DFT results

When Cl at an interstitial site in amorphous In-Ga-Zn oxide (In:Ga:Zn = 1:3:6 at. ratio) (E_F − E_CBM = 0, Δμ = 0 with respect to ½Cl2) is calculated with HSE06 (relaxed in HSE06) (remark: a learned potential made the glass; not checked against measurements), the standard deviation over sites of the formation energy (charge -1) is 0.26 eV. We ran r2SCAN-D4//ωB97X-D3(BJ) on the gas-phase dissociation Si(O)MeF → SiOF + CH3 (remark: not checked against measurements) and found that its bond dissociation energy at 0 K is 3.49 eV. When an In atom (neighbours O at 2.02, 2.11, 2.12 and 2.18 Å; nearest metal Ga at 3.12 Å; 2.41 Å from the defect) at an O vacancy (charge +1; the missing O was bonded to 3 In; nearest metals In at 2.1 Å, In at 2.3 Å, In at 2.4 Å, In at 2.8 Å and Ga at 3.7 Å) in In-Ga-O in the amorphous phase (In:Ga at. ratio 3:1) is calculated with HSE06 on r2SCAN geometries (remark: not checked against measurements; a learned potential made the glass; it may ionize in a larger cell; this method's Ga and In couplings were 30 to 70% too small in two measured radicals; the isotropic part lacks core polarization; this form is never the stable one in HSE06), the isotropic ¹¹⁵In hyperfine coupling is 415 MHz, the principal ¹¹⁵In hyperfine value (smallest in size) is 403 MHz, the principal ¹¹⁵In hyperfine value (middle in size) is 405 MHz and the principal ¹¹⁵In hyperfine value (largest in size) is 436 MHz. We ran ωB97M-V//ωB97X-D3(BJ) on gaseous HfOI (name: iodooxohafnium) (remark: not checked against measurements; probably a little low, as the bonds to iodine come out too short) and found that its vertical electron affinity is 1.95 eV and its anion vertical detachment energy is 2.14 eV. We ran scalar-relativistic PBE0 on an isolated neutral Na–Lu atom pair (lowest state found, referenced to the free atoms) (remark: not checked against measurements) and found that its interaction energy (0.6 Å apart) is 617.4 eV, its interaction energy (0.7 Å apart) is 352.9 eV, its interaction energy (0.8 Å apart) is 213.6 eV, its interaction energy (0.9 Å apart) is 136.5 eV, its interaction energy (1 Å apart) is 90.65 eV and its interaction energy (1.1 Å apart) is 61.22 eV. We ran LDA on r2SCAN geometries on slip by 1/2[1-10] on (111) in Cu3Au [Pm-3m] (between atomic planes 2.16 Å apart) (remark: not checked against measurements) and found that its unstable stacking fault energy (relaxed only along the normal) is 586 mJ/m² and its fault energy after the whole slip (relaxed only along the normal) is 156 mJ/m². When the gas-phase reaction SiEt(NMe2)3 → SiH(NMe2)3 + C2H4 is calculated with ωB97M(2)//PBE0-D3(BJ) (remark: not checked against measurements), the activation enthalpy at 298 K (one step) is 364.2 kJ/mol. We ran LDA on a superlattice of alternating rutile TiO2 and ZrO2 layers in the (001) orientation (5 and 1 cation planes in turn, stress-free, space group Cmcm, the ideal rutile cell's axes a ≤ b, single domain at 0 K and fixed strain) (remark: the same calculation in r2SCAN+rVV10 missed its lab check; the rutile cell can't hold a distortion that may lower it; undoped rutile TiO2 comes out much too soft) and found that its permittivity between fields of ±1 MV/cm (normal to the layers) is 237, its polarization induced by 1 MV/cm (normal to the layers) is 20.89 μC/cm² and its energy density stored at 1 MV/cm (normal to the layers) is 8.72 J/cm³. We ran HSE06 ΔSCF on r2SCAN+rVV10 geometries on GaN(10-10), with one OH on each top Ga and one H on each top N (remark: its lab check passed, but had no case like this) and found that its core-level N 1s binding energy (interior line, about 6 Å deep, from the vacuum level, calibrated to one measured line) is 402.32 eV. When Si on Hf's site near the interface of amorphous HfO2 on amorphous InGaZnO4 (2.5 Å into the amorphous HfO2 from interface 2, at a site bonded to 6 O) is calculated with HSE06 (remark: one site in one model; this method missed its lab check), the isotropic O-17 hyperfine coupling of the atom with the most spin (charge state +1) is -86.8 MHz. We ran rev-vdW-DF2 on the reaction NbCp(CO)4(g) + 2 SiH4(g) → NbSi2(s) + 5/2 C2H2(g) + 4 CO(g) + 4 H2(g) (remark: this method missed its lab check, putting depositions too far uphill) and found that its electronic reaction energy is 7.31 eV, its reaction free energy with each gas at 1 bar (200 °C) is 1.82 eV, its reaction free energy with each gas at 1 bar (300 °C) is 0.79 eV and its reaction free energy with each gas at 1 bar (400 °C) is -0.24 eV. We ran r2SCAN on O on N's site in a stack of amorphous SiO2 between TiN(001) electrodes with 1.7 more O per nm² (electrode termination layer at interface 1, number of Ti neighbours = 5, sheet density 8.6×10¹³/cm²) (remark: one site in one model; only its sign was checked against measurements) and found that its shift of the electron barrier (positive if the effective work function rises) is -0.03 eV. When AlMe2Cl adsorbed on β-Si3N4(0001) with 6.0 OH and 6.0 NH per nm² (associative (non-dissociative) adsorption at 0.67 nm⁻²) is calculated with RPA+rSE@PBEsol//r2SCAN+rVV10 (remark: not checked against measurements; counts from the monomer, though the vapour can be largely dimers; the surface is metastable, as it has a lower form; a bond of the surface opens), the adsorption energy (negative if bound) is -1.52 eV. We ran transition-state theory on r2SCAN-D4//PBE0-D3(BJ) on the gas-phase reaction ZnHF → Zn + HF (remark: not checked against measurements) and found that its log10 of the high-pressure rate constant in s⁻¹ (200 °C) is -15.4, its log10 of the high-pressure rate constant in s⁻¹ (300 °C) is -10.3 and its log10 of the high-pressure rate constant in s⁻¹ (400 °C) is -6.6. When H2 on Cl-precovered Rh(111) (7.0 Cl/nm²) (periodic surface cell of 1.01 square nanometres) is calculated with optB88-vdW//rev-vdW-DF2 (remark: a rough estimate, and no saddle), the energy to press the molecule through the layer, relative to the gas is 0.21 eV. When the reaction [Cu(H2O)4]⁺ + C2H3O2⁻ ⇌ [Cu(C2H3O2)(H2O)] + 3 H2O in aqueous solution (ligand, in any protonation state: acetate) is calculated with r2SCAN-D4/SMD//B3LYP-D4 with 12 explicit outer waters (remark: the same calculation in ωB97M-V/SMD missed its lab check; the method's mean absolute error on like measurements is 1.9 log units), the log10 of the binding constant at 25 °C is 3.2. When Pca2₁ ZrO2 with 3.12% Ce on the cation sites (zero stress, single Zr31CeO64 SQS, homogeneous polarization switching via Pbcm, O ions crossing the cation planes) is calculated with LDA (remark: the same calculation in r2SCAN+rVV10 missed its lab check; real films switch at far lower fields), the intrinsic coercive field from the path's steepest slope (forward) is 14.0 MV/cm and the intrinsic coercive field from the path's steepest slope (backward) is 14.0 MV/cm. We ran RPBE//rev-vdW-DF2 on a (111) slab of TiSi (titanium monosilicide) [Pnma, No. 62] (outer planes as cut: Ti/Si/Ti/Ti at depths of 0.0/0.1/0.4/0.7 Å, axes: 6.5 × 3.6 × 5.0 Å) (remark: not checked against measurements) and found that its work function is 3.75 eV. When cyclo[CCCHCHCH] adsorbed on Co/Si-terminated CoSi(100) precovered with 16.2 Si per nm² (1.17 nm² cell) is calculated with rev-vdW-DF2 (remark: the surface itself rearranges; the layer rearranges into a lower form than its reference; the layer is metastable), the net Bader charge on the adsorbate is -1.94 e, the work function change on adsorption is -0.03 eV and the highest harmonic wavenumber of the adsorbate is 3129 cm-1. When the reaction [C4H7O]* + HfCl4 → Cl* + [C4H7O]HfCl3* at a full inhibitor layer of butanal (bound by butanal → C4H7O* + ½ H2; 5.6 per nm²) on bare TiN(100) (1.78 nm² cell, gas at 10 Pa) is calculated with transition-state theory on optB88-vdW//r2SCAN+rVV10 (remark: not checked against measurements; from a constrained structure, not a true saddle; with estimated vibrations), the log10 of the rate constant of the reaction from the adsorbed state in s⁻¹ (250 °C) is -0.9. When wurtzite-type AlN with zinc substituted on 12.5% and titanium on 12.5% of the cation sites (zero external stress, random alloy modelled by one Al36Zn6Ti6N48 SQS) is calculated with HSE06, the longitudinal sound speed along c at open circuit is 9.41 km/s. We ran transition-state theory on HSE06-D3(BJ)//r2SCAN+rVV10 on the etch step (*Si)(*SiH)SiCl2 + HCl(g) → (*Si)SiCl3 + *SiH2 (HCl breaking the Si-Si chain bond; once the site has reacted with 1 HCl) on H/Si(110) at a coverage of one H on every top-layer Si atom (lateral cell size: 1.25 nm²) (remark: r2SCAN+rVV10 missed its lab check on barriers) and found that its log10 of the rate of crossing the barrier in s⁻¹ (from the gas at 1 Torr, per free site, 25 °C) is -23.0, its log10 of the rate of crossing the barrier in s⁻¹ (from the gas at 1 Torr, per free site, 250 °C) is -12.0, its log10 of the rate of crossing the barrier in s⁻¹ (from the gas at 1 Torr, per free site, 600 °C) is -6.0, its log10 of the rate constant of crossing the barrier in s⁻¹ (from the adsorbed state, 25 °C) is -17.2 and its log10 of the rate constant of crossing the barrier in s⁻¹ (from the adsorbed state, 250 °C) is -4.9. We ran ωB97M-V/SMD//B3LYP-D4 on the third transition state in the aqueous cleavage of the Si-N bond of Si(NH2)2(OH)-NHSiH3 (a cluster model of silicon nitride) by OH⁻ (3 further explicit waters, etchant at 1 mol/L, associative path; at this point: Si-N breaks) and found that its Si-N Wiberg bond order (bond to the leaving group) is 0.20, its intrinsic atomic orbital charge on the central Si is 1.79 e and its intrinsic atomic orbital charge on the leaving N is -0.99 e. When a t-ZrO2 (001) slab in vacuum (P42/nmc, 6 cation layers) (indices referred to a 3.6 × 3.6 × 5.2 Å cell, 1 × (2 N substituting for 3 O) per 26 Å² surface cell on each side) is calculated with PBEsol on r2SCAN+rVV10 geometries (remark: not checked against measurements; it may have no barrier to the lower form; only metastable), the surface energy (mean of both faces, relative to the crystal and free NH3 and H2O at 0 K) is 4.80 J/m², the energy relative to the bulk monoclinic (P21/c) phase and free NH3 and H2O at 0 K is 1369.9 meV per cation, the energy change from the bare film (per 3 O replaced by 2 N, taking up NH3 and giving off H2O, negative if favorable) is 5.563 eV and the magnitude of the difference between its faces' vacuum levels is 0.01 eV. When an O atom (bonded to 2 In and 1 Ga; 3.55 Å from the defect) at an O vacancy (charge +2; the missing O was bonded to 1 In, 1 Ga and 2 Zn; nearest metals Zn at 2.3 Å, Zn at 2.3 Å, Ga at 2.9 Å, Ga at 3.2 Å and In at 3.7 Å) in a-In–Ga–Zn–O with cation ratio In:Ga:Zn = 4:2:3 is calculated with r2SCAN (remark: not checked against measurements; a learned potential made the glass; includes a lasting rearrangement of the glass; without the cell's charged background, about 0.2 eV higher per unit of positive charge; with the core hole its sign may differ), the initial-state O 1s binding-energy shift (relative to its element's mean in the defect-free film) is -0.15 eV and the initial-state O 1s binding-energy shift (relative to the same atom without the defect) is -0.17 eV. When the reaction Ta((CH3)3CN)(N(CH3)2)3* → Ta(N(CH3)2)3* + (CH3)3CN* on Al-terminated Al3Ta(110) is calculated with rev-vdW-DF2 (remark: this method missed its lab check), the activation barrier from the adsorbed reactant is 1.50 eV and the energy of the transition state relative to the gas-phase reactant is -1.07 eV. When the gas-phase dissociative electron attachment e⁻ + In(EtCp)Me → In(EtCp) + CH3⁻ is calculated with r2SCAN-D4//ωB97X-D3(BJ) (remark: not checked against measurements), the thermochemical threshold energy at 0 K is 0.36 eV. When substitutional Er on the Al site (ErAl) in ordered Ga0.25Al0.75P [P-43m, No. 215] (ordered alloy, chemical potentials referenced to the elemental phases) is calculated with r2SCAN with HSE06 band edges (remark: the guest's 4f shell is frozen; not checked against measurements), the formation energy with Fermi level in mid gap is 0.06 eV and the most stable charge with Fermi level in mid gap is 0.00 e. We ran optB88-vdW//rev-vdW-DF2 on *COH → *CO + *H on TaSi2(10-12) (Si-terminated) (remark: the same calculation in rev-vdW-DF2 missed its lab check) and found that its activation barrier from the adsorbed reactant is 0.48 eV. When Ar in an interstitial position (Ar(i)) in B-tantala is calculated with r2SCAN, the Bader charge of the Ar atom (defect charge 0) is -0.05 e. When the band of the bend of CH bonded to two C (mixed with the C-C stretch of CH bonded to two C; the highest in wavenumber of 7 such; one mode per cell) at the reacting site after the step O-H* + SiPh(OMe)3 → O-SiPh(OMe)2* + MeOH on α-cristobalite SiO2(101) surface with 4.9 single silanol groups per nm² (slab model with a cell area of 1.6 nm²) is calculated with rev-vdW-DF2 (remark: not checked against measurements; the product may have lower forms), the infrared intensity (per cell, field normal to the surface) is 6.5 km/mol. We ran B2GP-PLYP-D3(BJ)//ωB97X-D3(BJ) on the process e⁻ + SbO(OH)2 → SbO(OH)⁻ + OH (DEA, gas phase) (remark: not checked against measurements) and found that its thermochemical threshold energy at 0 K is 0.43 eV.